reaction MoCp2* + O* → Mo(Cp)* + cyclo[CH(O)CHCHCHCH]* on Mo(321) by rev-vdW-DF2 (remark: this method missed its lab check; the barrier may be far too high, as the path may not begin at the reactant's lowest pose; only an estimate, as no saddle converged) -> barrier height from the separately adsorbed reactants 2.86 eV
reaction Ru(CH2CHCH2)2(cod)* + O* → Ru(CH2CHCH2)2* + cyclo[CH(O)CH2CH2CHCHCH2CH2CH]* on Ru(0001), cod: 1,5-cyclooctadiene by RPBE//rev-vdW-DF2 (remark: only an estimate, as no saddle converged) -> barrier height from the separately adsorbed reactants 1.57 eV
reaction CCHCHCCHO* + O* → CCHCHCCO* + OH* on the Rh(211) surface by rev-vdW-DF2 (remark: this method missed its lab check) -> barrier height from the separately adsorbed reactants 1.49 eV